compound & space group & system & functional & density of electronic states g(E) within roughly 0.4 eV on either side of the Fermi level [states/eV per atom] \\
\hline
Pd3InSn2 & Cmcm, orthorhombic & - & HSE06 & 0.386 \\
TiTaGe & P31m, trigonal & neutral Ta vacancy defect (VTa), 27 atoms/cell & HSE06 & 0.360 \\
Sc4Pd2AgIn & C2/m, monoclinic & - & HSE06 & 0.483 \\
MgSc3N & P1, triclinic & neutral Sc vacancy defect (VSc) (site 1 of 6), 30 atoms/cell & HISS & 0.586 \\
Nb2W2S7Te & P3m1 & Ta substituting for W (site 2 of 2), 1 in 6 & GFN1-xTB (tight binding) & 0.761 \\
PtPb2 & I4/mcm & Bi substituting for Pb, 1 in 16 & HSE06 & 0.409 \\
HfRh4Ga3 & P4/mmm, tetragonal & neutral Ga vacancy defect (VGa) (site 3 of 3), 32 atoms/cell & PBEsol & 0.292 \\
Mg4LaZn & Pmma & neutral Mg vacancy (next to 2 La, 8 Mg and 2 Zn), 24-atom cell & PBEsol & 0.653 \\